Calculated properties

Cd₂SiO₄ (C2/m) / DFT (r2SCAN) / wavenumber of the lowest-lying optical phonon at the Brillouin zone centre (negative if imaginary): 77.59 cm-1
Nb₄Mo₃Pt (Pmmm) / hybrid DFT (HSE06) / E_form: -0.29 eV atom⁻¹
HfNb3CN2 (Imm2) / DFT-PBEsol / wavenumber of the lowest-lying optical phonon at the Brillouin zone centre (negative if imaginary): 141.6 cm-1 / e-ph coupling constant: 0.612 / mean free path of electrons at 300 K: 4.048 nm
BaCa₂FeO₅ (Immm) / hybrid DFT (HSE06) / theoretical Eg: 0.00 eV
KGaTe₂ (I-42d) / PET-OMat-S (machine-learned potential) (remark: without LO-TO splitting) / ω_max(Γ): 203 cm-1
Al₂HfO₅ (C2/c) / DFT-PBEsol / V/N: 10.2 Å^3/atom
Ga₂Al₃PBi₄ (R3m) / DFT (LDA) / V/N: 28.9 Å^3/atom
SnGe₄Pb₇ (P3m1) / DFT (LDA) / DOS within ~0.4 eV of EF: 0.511 states/eV per atom